Crystal & Functional & Remark & Adsorption energy from the free atom (negative if bound) [eV] \\
\hline
single Ag adatom on a pseudomorphic Ag monolayer on Mo(110) & RPBE & the same calculation in r2SCAN+rVV10 missed its lab check on metal adatoms; the clean slab's structure differs between functionals; the added element's arrangement is assumed & -1.713 \\
a single Ru adatom on Ru(0001) with W in a quarter of its top layer & RPBE & the same calculation in r2SCAN+rVV10 missed its lab check on metal adatoms; the added element's arrangement is assumed & -5.091 \\
a single Cu adatom on Cu(110) & RPBE & the same calculation in r2SCAN+rVV10 missed its lab check on metal adatoms & -2.754 \\